Computed values

| Crystal | Symmetry | System | Functional | Remark | Typical nearest-neighbour Cu–Cu separation [Å] | Typical shortest Cu–Ni distance for each Cu atom [Å] | Typical shortest Cu–Si distance for each Cu atom [Å] | Typical nearest-neighbour Ni–Ni separation [Å] | Typical shortest Ni–Si distance for each Ni atom [Å] | Typical nearest-neighbour Si–Si separation [Å] |
|---|---|---|---|---|---|---|---|---|---|---|
| NiSi | Pnma | randomly placed Cu atoms on Ni sites, 12.0 per 100 lattice sites, or 24% of the Ni sites | GGA-PBEsol | a cell changed shape, which a film might not allow | 2.66 | 2.63 | 2.33 | 2.65 | 2.27 | 2.63 |